| Formula | Case | Theory | Remark | Result |
|---|---|---|---|---|
| Al-terminated RuAl(100) with one Ru atom 4.3 Å below the surface replaced by Zn | - | RPBE on rescaled rev-vdW-DF2 geometries | the same calculation in rev-vdW-DF2 missed its lab check on pure metals | reaction energy ΔE for host + Zn(s) → Zn-substituted host + Ru(s) 0.43 eV |
| Ga₂O₃ in the amorphous phase | Ga atom (bonded to 4 O; 3.77 Å from the defect) at an O vacancy (charge +2; the missing O was bonded to 3 Ga; nearest metals Ga at 1.7 Å, Ga at 2.0 Å, Ga at 2.0 Å, Ga at 3.0 Å and Ga at 3.5 Å) | r2SCAN | such values missed their lab check; a learned potential made the glass; includes a lasting rearrangement of the glass; the sign means little, as η is near 1 | quadrupole interaction constant C_Q of the ⁷¹Ga nucleus 2.7 MHz; ηQ 0.90 |